Formula	Space group	lab value	Theory	Result
Sn2CdAs2	R-3m	-	r²SCAN	mass per unit volume 6.721 g/cc; average nearest-neighbour interatomic distance 2.791 angstrom; length of lattice vector a 4.063 angstrom; lattice constant c 25.90 angstrom; avg. NN distance at the Cd site (6 neighbors) 2.917 angstrom
Cd4CaSr5	P4/mmm	-	r²SCAN	mass per unit volume 4.260 g/cc; average nearest-neighbour interatomic distance 3.533 angstrom; length of lattice vector a 4.036 angstrom; lattice constant c 22.21 angstrom; avg. NN distance at the Cd site (8 neighbors) 3.494 angstrom
ZrS2 (zirconium disulfide)	P6_3/mmc	ZrS2 (phase not stated): density 3.87 g/cm³ (hexagonal)	r2SCAN+D3(BJ)	mass per unit volume 3.804 g/cc; average nearest-neighbour interatomic distance 2.582 angstrom; length of lattice vector a 3.562 angstrom; lattice constant c 12.34 angstrom; avg. NN distance at the Zr site (6 neighbors) 2.582 angstrom
PbSnSeTe	P4/nmm	-	rev-vdW-DF2	mass per unit volume 7.190 g/cc; average nearest-neighbour interatomic distance 3.042 angstrom; length of lattice vector a 4.426 angstrom; lattice constant c 12.56 angstrom; avg. NN distance at the Pb site (3 neighbors) 3.128 angstrom